Simulation summary

α-cristobalite SiO2(101) with a single-silanol density of 4.9 nm⁻², reaction O-AlMeCl* + H2O2 → O-AlCl(OMe)* + H2O (oxidant's insertion; following O-H* + AlMe2Cl → O-AlMeCl* + CH4; the grafted Al is bonded to one O and one OH of the surface), lateral cell size 1.63 nm²
functional: transition-state theory on HSE06-D3(BJ)//r2SCAN+rVV10
remark: not checked against measurements; a higher saddle may lie on the way
log10 of the first-order rate constant in s⁻¹ for barrier crossing from the adsorbed state at 300 °C: -1.2
log10 of the first-order rate constant in s⁻¹ for barrier crossing from the adsorbed state at 400 °C: 0.9